Computed values

paramelaconite (Cu4O3), -0.8% biaxial strain in the (110) plane / HISS / net spin moment: 0.29 μ_B/atom